Task: estimate the r2SCAN meta-GGA result for an In atom (with a share of the trapped electrons; neighbours O at 2.15 and 2.28 Å; nearest metal In at 3.42 Å; 3.87 Å from the defect) at an O vacancy holding one H (charge -1; as H on metal; the missing O was bonded to 1 Ga and 2 Zn; nearest metals Ga at 1.8 Å, Zn at 2.3 Å, Zn at 2.7 Å, In at 3.1 Å and Ga at 3.8 Å) in amorphous InGaZnO4 of low density (4.75 g/cm³) (remark: such values missed their lab check, which had only other elements; a learned potential made the glass; metals trap two of the electrons, and in HSE06 such forms are almost never as stable as charge +1; the sign means little, as η is near 1).
Answer: ¹¹⁵In C_Q 392 MHz and quadrupolar asymmetry parameter η_Q 0.90

Task: estimate the HSE06 on r2SCAN geometries result for an In atom (bonded to 5 O; 2.37 Å from the defect) at an O vacancy holding one H (charge +1; as H on metal; the missing O was bonded to 3 In; nearest metals In at 1.6 Å, In at 2.2 Å, In at 2.4 Å, In at 3.1 Å and In at 3.8 Å) in In₂O₃ with an amorphous structure (remark: such values missed their lab check, which had only other elements; a learned potential made the glass; includes a lasting rearrangement of the glass).
Answer: ¹¹⁵In C_Q 152 MHz

Task: estimate the HSE06 on r2SCAN geometries result for an In atom (bonded to 6 O at 2.12 to 2.36 Å) in amorphous In-Ga-Zn oxide (In:Ga:Zn = 1:3:2) (defect-free, quenched sample 2) (remark: such values missed their lab check, which had only other elements; a learned potential made the glass).
Answer: ¹¹⁵In C_Q 171 MHz

Task: estimate the LAK on r2SCAN geometries result for an In atom (bonded to 5 O; 3.26 Å from the defect) at interstitial H (charge +1; as a hydroxyl; nearest metals Zn at 2.5 Å, Zn at 2.6 Å, In at 2.8 Å, Zn at 2.9 Å and Zn at 3.0 Å) in amorphous 2:1:2 indium-gallium-zinc oxide (remark: such values missed their lab check, which had only other elements; a learned potential made the glass).
Answer: ¹¹⁵In C_Q -95 MHz

Q: What does HSE06 on r2SCAN geometries give for an In atom (bonded to 6 O; 3.09 Å from the defect) at interstitial H (charge +1; as a hydroxyl; nearest metals Zn at 2.5 Å, In at 2.5 Å, Ga at 2.6 Å, Zn at 2.7 Å and Zn at 3.0 Å) in amorphous In-Ga-Zn oxide (In:Ga:Zn = 5:1:6) (remark: such values missed their lab check, which had only other elements; a learned potential made the glass; includes a lasting rearrangement of the glass)?
A: The ¹¹⁵In C_Q is 225 MHz.

Task: estimate the LAK on r2SCAN geometries result for an In atom (bonded to 5 O; 3.66 Å from the defect) at an O vacancy (charge 0; the missing O was bonded to 1 In, 1 Ga and 1 Zn; nearest metals Ga at 1.7 Å, In at 1.8 Å, Zn at 2.5 Å, Zn at 3.3 Å and Zn at 3.5 Å) in amorphous 1:3:6 indium-gallium-zinc oxide (remark: such values missed their lab check, which had only other elements; a learned potential made the glass).
Answer: ¹¹⁵In C_Q 214 MHz

Q: What does HSE06 on r2SCAN geometries give for an In atom (bonded to 5 O at 2.05 to 2.28 Å) in amorphous 2:3:1 indium-gallium-zinc oxide (melt-quench model no. 2, without defects) (remark: such values missed their lab check, which had only other elements; a learned potential made the glass)?
A: The ¹¹⁵In C_Q is -217 MHz.

Q: What does LAK on r2SCAN geometries give for an In atom (bonded to 4 O and 1 H; to 6 O without the defect; 1.90 Å from the defect) at interstitial H (charge -1; as H on metal; nearest metals Zn at 1.6 Å, In at 1.9 Å, In at 2.9 Å, Zn at 3.1 Å and In at 3.5 Å) in amorphous In-Zn mixed oxide with a molar In-to-Zn ratio of 5:1 (remark: such values missed their lab check, which had only other elements; a learned potential made the glass; usually not the lowest form at this charge)?
A: The ¹¹⁵In C_Q is 350 MHz.

Q: What does HSE06 on r2SCAN geometries give for an In atom (with a share of the trapped electrons; neighbours O at 2.07, 2.09 and 2.20 Å; nearest metal In at 2.71 Å; 3.1 Å from the defect) at an O vacancy holding one H (charge -1; as H on metal; the missing O was bonded to 3 In and 1 Ga; nearest metals In at 2.0 Å, Ga at 2.1 Å, In at 2.5 Å, In at 3.3 Å and In at 3.6 Å) in amorphous In-Ga mixed oxide with a molar In-to-Ga ratio of 3:1 (remark: such values missed their lab check, which had only other elements; a learned potential made the glass; it may ionize in a larger cell; metals trap two of the electrons, and in HSE06 such forms are almost never as stable as charge +1; includes a lasting rearrangement of the glass)?
A: The ¹¹⁵In C_Q is 298 MHz and the quadrupolar asymmetry parameter η_Q is 0.29.

Task: estimate the LAK on r2SCAN geometries result for an In atom (bonded to 5 O and 1 H; to 5 O without the defect; 2.10 Å from the defect) at interstitial H (charge -1; as H on metal; nearest metals Zn at 1.6 Å, In at 2.1 Å, Zn at 2.6 Å, Zn at 2.7 Å and Zn at 3.1 Å) in amorphous 3:1:2 indium-gallium-zinc oxide (remark: such values missed their lab check, which had only other elements; a learned potential made the glass; usually not the lowest form at this charge).
Answer: ¹¹⁵In C_Q -112 MHz

Task: estimate the LAK on r2SCAN geometries result for an In atom (bonded to 5 O; 2.83 Å from the defect) at interstitial H (charge -1; as H on metal; nearest metals Zn at 1.7 Å, In at 2.0 Å, Zn at 2.7 Å, In at 2.8 Å and In at 3.2 Å) in amorphous In-Zn oxide (In:Zn = 2:1) (remark: such values missed their lab check, which had only other elements; a learned potential made the glass; usually not the lowest form at this charge; the sign means little, as η is near 1).
Answer: ¹¹⁵In C_Q 149 MHz

Task: estimate the LAK on r2SCAN geometries result for an In atom (bonded to 5 O; 2.73 Å from the defect) at interstitial H (charge -1; as a hydroxyl; nearest metals In at 2.6 Å, In at 2.6 Å, Zn at 2.7 Å, In at 2.7 Å and Zn at 2.7 Å) in amorphous In-Zn oxide (In:Zn = 1:1) (remark: such values missed their lab check, which had only other elements; a learned potential made the glass; the structure isn't a minimum in HSE06; it may ionize in a larger cell; metals trap two of the electrons, and in HSE06 such forms are almost never as stable as charge +1; includes a lasting rearrangement of the glass).
Answer: ¹¹⁵In C_Q 371 MHz

Q: What does HSE06 on r2SCAN geometries give for an In atom (bonded to 6 O; 2.71 Å from the defect) at interstitial H (charge +1; as a hydroxyl; nearest metals Ga at 2.5 Å, In at 2.7 Å, Ga at 2.8 Å, In at 3.1 Å and Ga at 3.2 Å) in amorphous In-Ga-Zn oxide (In:Ga:Zn = 1:4:1) (remark: such values missed their lab check, which had only other elements; a learned potential made the glass)?
A: The ¹¹⁵In C_Q is 143 MHz.

Task: estimate the r2SCAN meta-GGA result for an In atom (bonded to 5 O; 2.26 Å from the defect) at interstitial H (charge +1; as a hydroxyl; nearest metals In at 2.3 Å, In at 2.6 Å, Zn at 2.6 Å, In at 2.6 Å and In at 2.8 Å) in amorphous 4:1:1 indium-gallium-zinc oxide (remark: such values missed their lab check, which had only other elements; a learned potential made the glass; the sign means little, as η is near 1).
Answer: ¹¹⁵In C_Q -192 MHz and quadrupolar asymmetry parameter η_Q 0.94

Q: What does HSE06 on r2SCAN geometries give for an In atom (bonded to 5 O at 2.09 to 2.19 Å) in amorphous 1:1:4 indium-gallium-zinc oxide (melt-quench model no. 3, without defects) (remark: such values missed their lab check, which had only other elements; a learned potential made the glass)?
A: The ¹¹⁵In C_Q is -138 MHz.

Task: estimate the r2SCAN meta-GGA result for an In atom (bonded to 5 O; 3.47 Å from the defect) (the higher in coupling of 2 such) at interstitial H (charge -1; as a hydroxyl; nearest metals Zn at 2.5 Å, In at 2.6 Å, In at 2.6 Å, In at 3.0 Å and In at 3.3 Å) in amorphous In-Ga-Zn oxide (In:Ga:Zn = 10:1:1) (remark: such values missed their lab check, which had only other elements; a learned potential made the glass; it may ionize in a larger cell; metals trap two of the electrons, and in HSE06 such forms are almost never as stable as charge +1).
Answer: ¹¹⁵In C_Q 188 MHz and quadrupolar asymmetry parameter η_Q 0.81

Task: estimate the LAK on r2SCAN geometries result for an In atom (bonded to 5 O; 3.12 Å from the defect) at interstitial H (charge -1; as a hydroxyl; nearest metals Zn at 2.5 Å, Ga at 2.8 Å, In at 2.8 Å, In at 3.0 Å and In at 3.0 Å) in amorphous 2:1:1 indium-gallium-zinc oxide (remark: such values missed their lab check, which had only other elements; a learned potential made the glass; it may ionize in a larger cell; metals trap two of the electrons, and in HSE06 such forms are almost never as stable as charge +1; the sign means little, as η is near 1).
Answer: ¹¹⁵In C_Q -147 MHz

Q: What does HSE06 on r2SCAN geometries give for an In atom (neighbours O at 2.16, 2.24, 2.24, 2.24, 2.26 and 2.40 Å; H at 1.86 Å; nearest metal In at 3.06 Å; 1.86 Å from the defect) at interstitial H (charge -1; as H on metal; nearest metals In at 1.9 Å, In at 1.9 Å, Zn at 2.7 Å, In at 3.2 Å and In at 3.3 Å) in amorphous In-Ga-Zn oxide (In:Ga:Zn = 3:2:1) (remark: such values missed their lab check, which had only other elements; a learned potential made the glass; usually not the lowest form at this charge)?
A: The ¹¹⁵In C_Q is -181 MHz and the quadrupolar asymmetry parameter η_Q is 0.46.

Q: What does HSE06 on r2SCAN geometries give for an In atom (bonded to 5 O; to 6 O without the defect; 2.92 Å from the defect) at interstitial H (charge -1; as H on metal; nearest metals Zn at 1.6 Å, Zn at 1.7 Å, In at 2.9 Å, In at 3.1 Å and Zn at 3.3 Å) in amorphous 2:1:3 indium-gallium-zinc oxide (remark: such values missed their lab check, which had only other elements; a learned potential made the glass; usually not the lowest form at this charge; the sign means little, as η is near 1)?
A: The ¹¹⁵In C_Q is -161 MHz.

Q: What does HSE06 on r2SCAN geometries give for an In atom (bonded to 6 O; 3.56 Å from the defect) at interstitial H (charge -1; as H on metal; nearest metals In at 1.8 Å, Zn at 1.8 Å, Ga at 2.8 Å, In at 2.9 Å and Zn at 3.0 Å) in amorphous 4:2:3 indium-gallium-zinc oxide (remark: such values missed their lab check, which had only other elements; a learned potential made the glass; usually not the lowest form at this charge)?
A: The ¹¹⁵In C_Q is -175 MHz.

Task: estimate the r2SCAN meta-GGA result for an In atom (with a share of the trapped electrons; neighbours O at 2.20, 2.21, 2.23, 2.26 and 2.39 Å; nearest metal Zn at 2.88 Å; 1.75 Å from the defect) at an O vacancy (charge 0; the missing O was bonded to 2 In and 2 Zn; nearest metals In at 1.7 Å, Zn at 2.3 Å, In at 2.5 Å, Zn at 2.6 Å and Zn at 3.1 Å) in amorphous In-Zn mixed oxide with a molar In-to-Zn ratio of 1:3 (remark: such values missed their lab check, which had only other elements; a learned potential made the glass; it may ionize in a larger cell; includes a lasting rearrangement of the glass).
Answer: ¹¹⁵In C_Q 183 MHz and quadrupolar asymmetry parameter η_Q 0.67

Task: estimate the r2SCAN with semicore states result for an In atom (bonded to 6 O at 2.06 to 2.37 Å) in amorphous In-Ga-Zn oxide (In:Ga:Zn = 3:1:1) (defect-free, quenched sample 2) (remark: such values missed their lab check, which had only other elements; a learned potential made the glass).
Answer: ¹¹⁵In C_Q -326 MHz

Task: estimate the LAK on r2SCAN geometries result for an In atom (bonded to 5 O; 3.31 Å from the defect) at an O vacancy (charge 0; the missing O was bonded to 1 In and 2 Ga; nearest metals Ga at 1.6 Å, Ga at 1.7 Å, In at 2.2 Å, In at 3.3 Å and Ga at 3.5 Å) in amorphous In-Ga mixed oxide with a molar In-to-Ga ratio of 1:2 (remark: such values missed their lab check, which had only other elements; a learned potential made the glass).
Answer: ¹¹⁵In C_Q -179 MHz

Q: What does HSE06 on r2SCAN geometries give for an In atom (bonded to 6 O at 2.12 to 2.50 Å) in amorphous 1:1:2 indium-gallium-zinc oxide (melt-quench model no. 4, without defects) (remark: such values missed their lab check, which had only other elements; a learned potential made the glass)?
A: The ¹¹⁵In C_Q is 150 MHz.